Simulation summary

| Compound | Case | Theory | Remark | Result |
|---|---|---|---|---|
| α-cristobalite SiO2(101) with 4.9 single silanols per nm² | band of the antisymmetric Si-O stretch of O bonded to two Si (one mode per cell) at the reacting site before the step O-SiMe3* + ZrCl4 → O-ZrCl3* + SiMe3Cl (earlier: SiMe3(NMe2) binds at O-H and loses NMe2 as HNMe2), 1.6 nm² cell | PBEsol | not checked against measurements | IR intensity per cell from the dynamic dipole normal to the surface 350 km/mol |
| otherwise H-covered Si(001)-2×1 | band of the rock of CH3 bonded to Si (2 modes per cell) at the reacting site after the step SiH3CH3(g) → SiH3* + CH3* (at the two atoms of one dimer (bare Si and bare Ge)), 2.4 nm² cell | PBEsol | not checked against measurements; the product may have lower forms; rough, from few k-points | absolute IR intensity A per cell (E ∥ surface, both directions summed) 360 km/mol |